Simulation summary

| Crystal | Case | Functional | Remark | Result |
|---|---|---|---|---|
| the reaction N2O* → NO* + N* on Rh(111) precovered with 9.9 O per nm² | 1.01 nm² cell | harmonic transition-state theory on RPBE//rev-vdW-DF2 | the barrier may be far too high, as the path may not begin at the reactant's lowest pose; the layer rearranges into a higher form than its reference, and a lower one may exist; the search may have missed a lower arrangement of the layer; the saddle is mainly another motion than the bond's breaking; the reactant is unbound in this method, so this means little | base-10 logarithm of the forward reaction rate constant in s⁻¹ at 200 °C -8.2; base-10 logarithm of the forward reaction rate constant in s⁻¹ at 300 °C -4.9; base-10 logarithm of the forward reaction rate constant in s⁻¹ at 400 °C -2.5 |
| CH3CH2I* → CH3CHI* + H* on Ru(0001) precovered with 1.3 dmbd nm⁻² | 1.59 nm² cell, dmbd: 2,3-dimethylbutadiene | harmonic transition-state theory on rev-vdW-DF2 | this method missed its lab check on clean surfaces' barriers; only an estimate, as no saddle converged; further bonds break past the saddle | base-10 logarithm of the forward reaction rate constant in s⁻¹ at 200 °C -0.2; base-10 logarithm of the forward reaction rate constant in s⁻¹ at 300 °C 2.1; base-10 logarithm of the forward reaction rate constant in s⁻¹ at 400 °C 3.8 |
| surface reaction CH3C(O)2CHC(CH2)O_ads → CH3C(O)2CHC(CH)O_ads + H_ads on single-crystal Ir(100) | - | harmonic transition-state theory on optB88-vdW//rev-vdW-DF2 | the same calculation in rev-vdW-DF2 missed its lab check on barriers | base-10 logarithm of the forward reaction rate constant in s⁻¹ at 200 °C 6.7; base-10 logarithm of the forward reaction rate constant in s⁻¹ at 300 °C 7.8; base-10 logarithm of the forward reaction rate constant in s⁻¹ at 400 °C 8.6; log10 k_b (s⁻¹ per site, unit coverages) at 300 °C 7.0 |
| elementary step HCOOH* → COOH* + H* on Mo(321) precovered with 2.4 cyclopentadienyl groups per nm² | 1.67 nm² cell | harmonic transition-state theory on r2SCAN+rVV10//rev-vdW-DF2 | the same calculation in rev-vdW-DF2 missed its lab check on clean surfaces' barriers; the layer has a lower arrangement that the search missed; the barrier may be far too high, as the path may not begin at the reactant's lowest pose | base-10 logarithm of the forward reaction rate constant in s⁻¹ at 200 °C 6.7; base-10 logarithm of the forward reaction rate constant in s⁻¹ at 300 °C 7.8; base-10 logarithm of the forward reaction rate constant in s⁻¹ at 400 °C 8.6; log10 k_b (s⁻¹ per site, unit coverages) at 300 °C 4.0 |